Calculated properties

We ran DFT-LDA on Ba₄Br₃Cd₄ClP₄ [R3m, No. 160] (remark: doubtful: it includes the strain energy of another functional's geometry) and found that its ΔE_mix vs. R3m BaCdPCl and R3m BaCdPBr is 1.459 meV per atom.